| formula | space group | system | functional | computed band gap [eV] |
|---|---|---|---|---|
| Se2TaTe2W | P3m1 | - | optB86b-vdW | 0.00 |
| Br5CdClCs2Sn | Amm2 | - | PBE | 0.53 |
| FNbSe2 | P4/mmm | - | PBEsol | 0.00 |
| AlO3Sc | C2/c | pressurized to 12 GPa | TPSS | 4.21 |
| Pt3SSe7Sn | P3m1 | - | HSE06 | 0.00 |
| FeInO3 | R-3c | same cell size and shape as InAlO3 | LDA | 0.00 |
| Al3N8V3 | P-6 | +1.5% shear, axes [1-100] and [0001] | LDA | 0.00 |
| antifluorite Na2O | - | +1.2% uniaxial deformation along [111] | GW (G₀W₀@PBE) | 3.44 |